clean Cu(111) + 6.1 N/nm², recoil ejection of N from the surface, single trajectory, N bonded to 4 Cu atoms of the slab and 0.16 Å lower than the highest atom, given 6.124 eV of kinetic energy along the outward normal, 0.66 nm² supercell, T = 0 K by r2SCAN molecular dynamics → kinetic energy of the N along the normal (at 5.98 fs) 5.37 eV, kinetic energy of the N along the normal (at 12.76 fs) 3.53 eV, kinetic energy of the N along the normal (at 19.92 fs) 2.01 eV, kinetic energy of the N along the normal (at 31.91 fs) 1.00 eV, kinetic energy of the N along the normal (at 47.44 fs) 0.65 eV, kinetic energy of the N along the normal (at 64.29 fs) 0.47 eV